{"compound": "MgZnO₂", "space_group": "Pmc2₁", "system": "Ta interstitial defect, ordered alloy", "method": "r2SCAN", "remark": "this charge state isn't settled", "nearest-neighbor Ta-O distance (charge state +5) [Å]": 1.99, "nearest-neighbor Ta-O distance (charge state +4) [Å]": 1.99, "nearest-neighbor Ta-O distance (charge state +3) [Å]": 1.83, "nearest-neighbor Ta-O distance (charge state +1) [Å]": 1.95}